Calculated properties

## monoclinic Zn5CdBe2S4Te4 [Cm, #8]
PBE0 results
remark: doubtful: it includes the strain energy of another functional's geometry
E_mix (ref. Cd3BeS2Te2 and Zn3BeS2Te2, both Pm): -0.330 meV atom⁻¹